First-principles data

compound, space group, functional, electron effective mass [m_0]
CsKFeGeTe4, I222, r2SCAN+rVV10, 0.45
Ba2TlO3Br, P4/nmm, r2SCAN, 0.29